Calculated properties

Calculations on the aqueous equilibrium [CrCl3(H2O)3] ⇌ [CrCl3(OH)(H2O)2]⁻ + H⁺ with r²SCAN-D4/SMD//B3LYP-D4 with no outer waters and a literature proton hydration energy (remark: the same calculation in ωB97M-V/SMD missed its lab check; the method's mean absolute error on like measurements is 4.0 log units) yield a −log Ka at 25 °C of 6.4.
With r²SCAN-D4/SMD//B3LYP-D4 with 12 explicit outer waters, we obtain for the aqueous equilibrium [Ge(OH)(H2O)2]⁺ ⇌ [Ge(OH)2(H2O)] + H⁺ (remark: the same calculation in ωB97M-V/SMD missed its lab check; the method's mean absolute error on like measurements is 2.6 log units) a −log Ka at 25 °C of -0.2.
With PBE0-D3(BJ)/SMD//B3LYP-D4 with 12 explicit outer waters, we obtain for H2O uptake by the [TiO(OH)3]⁻ anion in aqueous solution yielding the [TiO(OH)4]²⁻ dianion and H⁺ (remark: the same calculation in ωB97M-V/SMD missed its lab check; the method's mean absolute error on like measurements is 2.2 log units) a −log Ka at 25 °C of 10.7.
Calculations on [Fe(C3H2O4)(H2O)4]⁺(aq) = [Fe(C3H2O4)(OH)(H2O)3](aq) + H⁺(aq) (ligand, in any protonation state: malonate) with LC-ωPBE-D3(BJ)/SMD//B3LYP-D4 with no outer waters and a literature proton hydration energy (remark: the same calculation in ωB97M-V/SMD missed its lab check; the method's mean absolute error on like measurements is 4.1 log units) yield a −log Ka at 25 °C of 2.2.